Computed values

Na3Mg4Zn6 (space group P6/mmm)
functional: r2SCAN
formation energy from the elements: -0.02 eV atom⁻¹

Cs2LiScCl6 (space group R-3m)
functional: r2SCAN+rVV10
formation energy from the elements: -2.47 eV atom⁻¹

lithium nickel scandium oxide LiNi2ScO4 (space group Cmmm, orthorhombic)
functional: r2SCAN
formation energy from the elements: -2.18 eV atom⁻¹

Sr2ThAs2Te (space group P-3m1, trigonal)
functional: r2SCAN+rVV10
formation energy from the elements: -1.73 eV atom⁻¹

cesium lead sulfide Cs2Pb3S4 (space group Ibam, orthorhombic)
functional: PBE
formation energy from the elements: -0.71 eV atom⁻¹

niobium fluoride NbF4 (space group I4/mmm, tetragonal)
functional: r2SCAN+rVV10
formation energy from the elements: -3.25 eV atom⁻¹

(C3H3N3)2(I2) (space group P-1)
functional: r2SCAN+D4
formation energy from the elements: 0.08 eV atom⁻¹

Ca2B6O11 (space group P4bm, tetragonal)
functional: r2SCAN
formation energy from the elements: -2.72 eV atom⁻¹
lab value: Ca2B6O11 (phase not stated): formation enthalpy = -1290 kcal/mol, or -2.944 eV/atom (single crystal, 298 K)

Rb2Te (space group P63/mmc)
functional: r2SCAN
formation energy from the elements: -1.18 eV atom⁻¹

ZrIBr (space group P21/m, monoclinic), non-spin-polarized
functional: HSEsol
formation energy from the elements: -1.27 eV atom⁻¹

intermetallic CrFeNi2 (space group P4/mmm, tetragonal)
functional: r2SCAN
formation energy from the elements: -0.01 eV atom⁻¹

calcium platinum boride CaPt2B (space group P6222, hexagonal)
functional: r2SCAN
formation energy from the elements: -0.87 eV atom⁻¹

CsK2Sc(PO4)2 (space group P-3m1)
functional: r2SCAN
formation energy from the elements: -2.79 eV atom⁻¹

sodium titanium oxide Na4Ti3O6 (space group R-3m, rhombohedral)
functional: r2SCAN
formation energy from the elements: -2.46 eV atom⁻¹

double perovskite LiBa2ReO6, non-spin-polarized
functional: r2SCAN
formation energy from the elements: -2.59 eV atom⁻¹

K5Cu3Br9 (space group Cm)
functional: r2SCAN+rVV10
formation energy from the elements: -1.28 eV atom⁻¹

Li8Sn (space group R-3)
functional: r2SCAN
formation energy from the elements: -0.19 eV atom⁻¹

intermetallic RuBe2 (space group P-62m, hexagonal), non-spin-polarized
functional: r2SCAN
formation energy from the elements: -0.43 eV atom⁻¹

intermetallic MnPd2 (space group Immm, orthorhombic)
functional: r2SCAN
formation energy from the elements: -0.41 eV atom⁻¹

scandium zirconium cobalt silicide Sc3Zr5Co4Si8 (space group Pm, monoclinic)
functional: r2SCAN
formation energy from the elements: -0.85 eV atom⁻¹

cesium palladium selenide Cs2Pd3Se4 (space group Fmmm, orthorhombic)
functional: HSEsol
formation energy from the elements: -0.93 eV atom⁻¹

rubidium copper manganese telluride RbCuMn3Te4 (space group Imm2, orthorhombic)
functional: r2SCAN+rVV10
formation energy from the elements: -0.59 eV atom⁻¹

sodium magnesium tin selenide Na2MgSnSe4 (space group P2/c, monoclinic)
functional: r2SCAN+rVV10
formation energy from the elements: -1.09 eV atom⁻¹

potassium lutetium titanium oxide KLuTi2O6 (space group Pmc21, orthorhombic)
functional: r2SCAN+U
formation energy from the elements: -3.29 eV atom⁻¹